Task: estimate the r2SCAN on r2SCAN+rVV10 geometries result for a C atom (in C6H16NSi; bonded to 3 H and C; one of 4 alike) of reacted SiH3(NiPr2) (split into C6H16NSi (on Cu) and H (on Cu)) on Cu(111) (clean surface) (at a coverage of 1.14/nm²) (remark: other products may be lower; the hole is probably overscreened in this small cell; a charge-transfer final state, so the main line may lie higher).
Answer: QTAIM charge of C in the presence of the core hole, including the hole's charge -1.11 e and core-hole-induced increase in the adsorbate's Bader electron count (overestimates CT) 0.66

Q: What does r2SCAN on r2SCAN+rVV10 geometries give for a C atom (in C4H10Ga; bonded to 3 H and C; one of 2 alike) of the adsorbed product of the step O-H* + GaEt3 → O-GaEt2* + C2H6 on hydroxylated wz-ZnO(0001) (5.6 μ-OH nm⁻²) (at a coverage of 0.92/nm²) (remark: the slab has an unscreened polarization field; the product may have lower forms)?
A: The Bader charge on C in the ground state is 0.05 e, the QTAIM charge of C in the presence of the core hole, including the hole's charge is -1.07 e, the core-hole-induced increase in the adsorbate's Bader electron count (overestimates CT) is 0.11 and the highest minus lowest initial-state C 1s core-level shift (CLS) among like atoms is 0.10 eV.

Q: What does r²SCAN give for P on Si's site next to interstitial C in 4H-SiC in P63mc (4H polytype, charge -1, on the Si site with 4 C at 1.89 to 1.90 Å, atom: C with 1 C at 1.46 Å, 1 P at 1.62 Å and 2 Si at 1.93 to 2.08 Å, part of the defect)?
A: The ground-state Bader charge of C is -1.82 e.

Task: estimate the r2SCAN on r2SCAN+rVV10 geometries result for a C atom (bonded to H and 2 C; one of 3 alike) of intact adsorbed pyridine on hydroxylated monoclinic HfO₂(1̄11) surface (2.3 terminal OH/nm², 2.3 bridging OH/nm²) (at a coverage of 0.76/nm²).
Answer: Bader charge on C in the ground state 0.04 e, QTAIM charge of C in the presence of the core hole, including the hole's charge -1.26 e, core-hole-induced increase in the adsorbate's Bader electron count (overestimates CT) 0.14 and highest minus lowest initial-state C 1s core-level shift (CLS) among like atoms 0.37 eV

Q: What does r2SCAN on r2SCAN+rVV10 geometries give for a C atom (bonded to H, 2 C and Hf; one of 5 alike) of intact adsorbed HfCp(NMe2)3 on bare Rh(111) (coverage 1.01 per nm²) (remark: the hole is probably overscreened in this small cell; a charge-transfer final state, so the main line may lie higher)?
A: The QTAIM charge of C in the presence of the core hole, including the hole's charge is -1.29 e and the core-hole-induced increase in the adsorbate's Bader electron count (overestimates CT) is 0.79.

Q: What does r2SCAN on r2SCAN+rVV10 geometries give for a C atom (bonded to 2 H and 2 C; one of 2 alike) of intact adsorbed BuSH on bare TiN(100) (coverage 0.86 per nm²)?
A: The Bader charge on C in the ground state is 0.09 e and the highest minus lowest initial-state C 1s core-level shift (CLS) among like atoms is 0.32 eV.

Q: What does r2SCAN on r2SCAN+rVV10 geometries give for a C atom (in a molecule with no bond to the surface; bonded to 2 O and C) of intact adsorbed CF3COOH on CH₃-terminated amorphous SiO₂ (4.1 Si-CH₃ nm⁻²) (at a coverage of 0.69/nm²) (remark: one small patch, and a learned potential made the glass; less sure, as electrons probably drifted into a level that the hole pulls down)?
A: The QTAIM charge of C in the presence of the core hole, including the hole's charge is 0.59 e and the core-hole-induced increase in the adsorbate's Bader electron count (overestimates CT) is 0.10.

Q: What does r2SCAN on r2SCAN+rVV10 geometries give for a C atom (bonded to O and 2 C; one of 2 alike) of intact adsorbed acetylacetone (enol) on amorphous Al2O3 with 7.2 F per nm² (coverage 0.90 per nm²) (remark: one small patch, and a learned potential made the glass; the surface is metastable, as it has a lower form; less sure, as electrons probably drifted into a level that the hole pulls down)?
A: The QTAIM charge of C in the presence of the core hole, including the hole's charge is -0.34 e and the core-hole-induced increase in the adsorbate's Bader electron count (overestimates CT) is 0.12.

Q: What does r2SCAN on r2SCAN+rVV10 geometries give for a C atom (in C5H8O2; bonded to H and 2 C) of reacted acetylacetone (enol) (inserted into a surface Si-Si bond) on dimerized Si(100) (2×1) fully covered by NH₂/H pairs, one per dimer, with the NH₂ groups in line along one side of the row (at a coverage of 0.85/nm²) (remark: other products may be lower)?
A: The Bader charge on C in the ground state is 0.12 e, the QTAIM charge of C in the presence of the core hole, including the hole's charge is -1.25 e and the core-hole-induced increase in the adsorbate's Bader electron count (overestimates CT) is 0.21.

Task: estimate the r²SCAN result for Cᵢ in Cu-Al compound CuAl₂ in I4/mcm (θ phase, 96-atom host supercell) (remark: leaves out electrons at density maxima between the atoms).
Answer: net Bader charge of carbon -2.62 e

Q: What does r2SCAN on r2SCAN+rVV10 geometries give for a C atom (bonded to 3 H and C; one of 4 alike) of intact adsorbed Hf(NEtMe)4 on clean CoSi₂(111) surface with Si–Co–Si trilayer termination (at a coverage of 0.91/nm²) (remark: the hole is probably overscreened in this small cell)?
A: The QTAIM charge of C in the presence of the core hole, including the hole's charge is -1.10 e and the core-hole-induced increase in the adsorbate's Bader electron count (overestimates CT) is 0.54.

Q: What does r2SCAN on r2SCAN+rVV10 geometries give for a C atom (bonded to 3 H and C; 2.1 Å above the adsorbate-free surface's top heavy atom) of intact adsorbed iPrOH on hydroxylated anatase TiO₂ (001) facet with 4.7 singly coordinated OH groups per nm² (at a coverage of 0.78/nm²) (remark: the real surface's full reconstruction is left out)?
A: The Bader charge on C in the ground state is 0.00 e, the QTAIM charge of C in the presence of the core hole, including the hole's charge is -1.11 e and the core-hole-induced increase in the adsorbate's Bader electron count (overestimates CT) is 0.09.

Task: estimate the r2SCAN on r2SCAN+rVV10 geometries result for a C atom (bonded to O and 2 C, and to Ru of the surface) of intact adsorbed acetone on Ru(0001) (clean surface) (at a coverage of 0.99/nm²).
Answer: Bader charge on C in the ground state 0.36 e, QTAIM charge of C in the presence of the core hole, including the hole's charge -0.56 e and core-hole-induced increase in the adsorbate's Bader electron count (overestimates CT) 0.86

Q: What does r2SCAN on r2SCAN+rVV10 geometries give for a C atom (bonded to 3 H and S) of intact adsorbed MeSH on W(110) (clean surface) (at a coverage of 0.88/nm²) (remark: at best metastable, as a reacted form is lower)?
A: The Bader charge on C in the ground state is -0.22 e, the QTAIM charge of C in the presence of the core hole, including the hole's charge is -1.12 e and the core-hole-induced increase in the adsorbate's Bader electron count (overestimates CT) is 0.69.

Task: estimate the r²SCAN result for Cᵢ in Ni-Al compound Ni₃Al in Pm3̄m (most stable position, C coordination: 6 Ni) (remark: run without spin, though r2SCAN would give the crystal moments).
Answer: net Bader charge of carbon -0.84 e and volume of the C atom's Bader basin 7.0 Å^3

Task: estimate the r2SCAN on r2SCAN+rVV10 geometries result for a C atom (bonded to 2 H and 2 C; C-C 1.51 to 1.52 Å) of intact adsorbed BuSH on bare Ir(111) (coverage 0.98 per nm²).
Answer: Bader charge on C in the ground state 0.05 e, QTAIM charge of C in the presence of the core hole, including the hole's charge -1.07 e and core-hole-induced increase in the adsorbate's Bader electron count (overestimates CT) 0.43

Task: estimate the r2SCAN on r2SCAN+rVV10 geometries result for a C atom (in C2H7GaN; bonded to 3 H and C) of the adsorbed product of the step N-GaEt2* + NH3 → N-GaEt(NH2)* + C2H6 (earlier: GaEt3 binds at N-H and loses Et as C2H6) on β-Si₃N₄(0001) surface with 6.0 NH₂ and 6.0 NH groups per nm² (at a coverage of 0.67/nm²) (remark: the product may have lower forms).
Answer: Bader charge on C in the ground state 0.04 e, QTAIM charge of C in the presence of the core hole, including the hole's charge -1.10 e and core-hole-induced increase in the adsorbate's Bader electron count (overestimates CT) 0.14

Task: estimate the r2SCAN on r2SCAN+rVV10 geometries result for a C atom (bonded to 3 H and Si) of intact adsorbed SiMe2(NMe2)2 on bare cubic TaN(100), distorted (coverage 0.65 per nm²) (remark: the thin slab distorts; the surface is metastable, as it has a lower form; partly dissociated, with a bond stretched by over 18%).
Answer: Bader charge on C in the ground state -0.64 e

Q: What does r2SCAN on r2SCAN+rVV10 geometries give for a C atom (in C8H12Pt; bonded to H and 2 C, and to Ru of the surface; C-C 1.46 to 1.47 Å, C-surface Ru 2.33 Å) of reacted Pt(MeCp)Me3 (split into C8H12Pt (on Al and Ru), CH3 (on Al and Ru) and H (on Ru)) on bare RuAl(110) (coverage 1.00 per nm²) (remark: other products may be lower)?
A: The Bader charge on C in the ground state is -0.12 e, the QTAIM charge of C in the presence of the core hole, including the hole's charge is -1.17 e and the core-hole-induced increase in the adsorbate's Bader electron count (overestimates CT) is 0.86.

Task: estimate the r2SCAN on r2SCAN+rVV10 geometries result for a C atom (in C6H6N; bonded to N and 2 C) of the adsorbed product of the step OH* + aniline → NHPh* + H2O on hydroxylated bixbyite In2O3(111), with 3.4 bridging OH per nm² (coverage 0.56 per nm²) (remark: the product may have lower forms).
Answer: Bader charge on C in the ground state 0.48 e, QTAIM charge of C in the presence of the core hole, including the hole's charge -0.78 e and core-hole-induced increase in the adsorbate's Bader electron count (overestimates CT) 0.25

Q: What does r2SCAN on r2SCAN+rVV10 geometries give for a C atom (in C3H7Cl2Si; bonded to 3 H and C) of reacted Si(nPr)Cl3 (split into C3H7Cl2Si (on O) and Cl (on Mo)) on Mo(110), with half a layer of O in threefold hollows (2×1) (coverage 0.89 per nm²) (remark: other products may be lower)?
A: The Bader charge on C in the ground state is 0.02 e, the QTAIM charge of C in the presence of the core hole, including the hole's charge is -1.12 e and the core-hole-induced increase in the adsorbate's Bader electron count (overestimates CT) is 0.26.

Q: What does r2SCAN on r2SCAN+rVV10 geometries give for a C atom (bonded to 3 H and N; one of 2 alike) of intact adsorbed SiMe3(NMe2) on clean monoclinic ZrO₂(1̄11) surface (at a coverage of 0.75/nm²)?
A: The Bader charge on C in the ground state is 0.30 e, the QTAIM charge of C in the presence of the core hole, including the hole's charge is -0.82 e, the core-hole-induced increase in the adsorbate's Bader electron count (overestimates CT) is 0.11 and the highest minus lowest initial-state C 1s core-level shift (CLS) among like atoms is 0.34 eV.

Q: What does r2SCAN on r2SCAN+rVV10 geometries give for a C atom (bonded to H and 2 C) of gaseous hexafluoroacetylacetone (enol) (Hhfac) (molecule in isolation)?
A: The Bader charge on C in the ground state is 0.09 e and the QTAIM charge of C in the presence of the core hole, including the hole's charge is -1.26 e.

Task: estimate the r2SCAN on r2SCAN+rVV10 geometries result for a C atom (bonded to 3 H and Si; one of 3 alike) of gaseous (diethylamino)trimethylsilane (SiMe3(NEt2)) (molecule in isolation).
Answer: Bader charge on C in the ground state -0.74 e, QTAIM charge of C in the presence of the core hole, including the hole's charge -1.39 e and highest minus lowest initial-state C 1s core-level shift (CLS) among like atoms 0.14 eV

Task: estimate the r2SCAN on r2SCAN+rVV10 geometries result for a C atom (bonded to 2 H, C and Al, and to Al of the surface) of intact adsorbed AlEt3 on clean (110)-oriented NiAl surface (at a coverage of 1.08/nm²).
Answer: Bader charge on C in the ground state -0.82 e, QTAIM charge of C in the presence of the core hole, including the hole's charge -1.40 e and core-hole-induced increase in the adsorbate's Bader electron count (overestimates CT) 0.52

Task: estimate the r2SCAN on r2SCAN+rVV10 geometries result for a C atom (bonded to 2 H and C) of gaseous isobutene (molecule in isolation).
Answer: Bader charge on C in the ground state 0.12 e and QTAIM charge of C in the presence of the core hole, including the hole's charge -1.22 e

Q: What does r²SCAN give for carbon on the nitrogen site at the (101̄0) inversion domain boundary (IDB*) in aluminum nitride AlN in P6₃mc (q = -1)?
A: The net atomic charge of C from Bader analysis, site nearest the fault plane is -3.10 e, the nearest-neighbor distance of C on the site nearest the fault plane is 1.875 Å, the Bader charge of C far from the fault is -3.09 e and the nearest-neighbor distance of C far from the fault is 1.885 Å.